Computed values

| formula | case | theory | remark | Ir 4f7/2 binding energy (referenced to the Fermi level, calibrated to one measured line) [eV] | Ir 4f7/2 chemical shift referenced to the substrate's own Ir 4f7/2 line [eV] |
|---|---|---|---|---|---|
| (111) surface of iridium with 25% of its fcc hollows occupied by oxygen in a 2×2 superstructure | surface Ir atom (bonded to 9 Ir, and to N of the adsorbate; 1.1 Å below the adsorbate-free surface's top heavy atom) beside reacted SiH3(NMe2) (split into C2H7NSi (on Ir and O), H (on Ir) and OH (with O from the slab, with no bond to the surface)), at a coverage of 0.98/nm² | RPBE ΔSCF on r²SCAN+rVV10 geometries | its lab check passed, but had no case like this; other products may be lower | 60.75 | -0.05 |